DFT results

PBEsol + defect scattering theory run on Al3 Y1 in P6_3/mmc (remark: not checked against measurements) finished: dilute-limit residual resistivity increase per at.% of excess Al, off-stoichiometry accommodated by Al antisites on the Y sublattice = 28.7 μΩ cm
PBEsol + defect scattering theory run on Al3 Ni1 in Pnma (remark: not checked against measurements) finished: off-stoichiometry residual resistivity coefficient per at.% Al excess, for Al-rich material with V_Ni vacancies at low defect concentration = 16.7 μΩ cm, residual resistivity per at.% of excess Ni (dilute limit, with Ni on Al's site as the compensating defect, at the 8d Al site) = 20.8 μΩ cm
r²SCAN + defect scattering theory run on Al2 La1 in Fd-3m (remark: not checked against measurements; this defect holds the excess only above a site fraction of about 3e-05 at 400 °C) finished: Δρ0/Δc for excess Al incorporated as off-centre Al_La, c in at.%, c → 0 = 38.1 μΩ cm
RPBE + defect scattering theory run on Al3 Lu1 in Pm-3m (remark: not checked against measurements; this defect holds the excess only below a site fraction of about 6e-03 at 400 °C) finished: off-stoichiometry residual resistivity coefficient per at.% Al excess, for Al-rich material with V_Lu vacancies at low defect concentration = 15.9 μΩ cm
r²SCAN + defect scattering theory run on OsAl in Pm-3m (remark: not checked against measurements; spin-orbit coupling would change it) finished: dilute-limit residual resistivity increase per at.% of excess Al, off-stoichiometry accommodated by Al antisites on the Os sublattice = 7.68 μΩ cm
RPBE + defect scattering theory run on CuAl in C2/m, cell with β = 125° (remark: not checked against measurements; this defect holds the excess only below a site fraction of about 6e-03 at 400 °C) finished: residual resistivity per at.% of excess Al (dilute limit, with Cu vacancy as the compensating defect, at the 4i Cu site whose nearest neighbor is Al at 2.49 Å) = 5.18 μΩ cm
r²SCAN + defect scattering theory run on Al1 Sc1 in Pm-3m (remark: not checked against measurements) finished: off-stoichiometry residual resistivity coefficient per at.% Al excess, for Al-rich material with V_Sc vacancies at low defect concentration = 27.0 μΩ cm
r²SCAN + defect scattering theory run on Al1 Pt1 in P2_13 (remark: not checked against measurements; this defect holds the excess only above a site fraction of about 3e-06 at 400 °C; only the initial slope, as a whole at.% may add far less; may not be converged with the cell's size) finished: dilute-limit residual resistivity increase per at.% of excess Al, off-stoichiometry accommodated by Al antisites on the Pt sublattice = 53.9 μΩ cm
r²SCAN + defect scattering theory run on Al3Ti in I4/mmm, D022 structure (remark: not checked against measurements) finished: dilute-limit residual resistivity increase per at.% of excess Al, off-stoichiometry accommodated by Al antisites on the Ti sublattice = 28.5 μΩ cm, ρ0 per at.% excess Ti (dilute limit, Ti_Al antisite, Wyckoff position 2b) = 7.25 μΩ cm